- HfCo3Si2 [Pmmn], (001) surface: PET-MAD ΔE_ads of undissociated H₂O (relaxed and computed with an ML potential) -1.02 eV
- Ti3V3Ge5 [C2/m], (010) surface: PET-MAD ΔE_ads of undissociated H₂O (relaxed and computed with an ML potential) -1.05 eV
- testibiopalladite (PdSbTe), (100) surface plane: PET-MAD ΔE_ads of undissociated H₂O (relaxed and computed with an ML potential) -0.20 eV
- cubic TlTi₃N(100) slab [Pm3̄m]: PET-MAD ΔE_ads of undissociated H₂O (relaxed and computed with an ML potential) -0.75 eV
- TaFeB3 [Cmcm], (131) surface: PET-MAD ΔE_ads of undissociated H₂O (relaxed and computed with an ML potential) -0.93 eV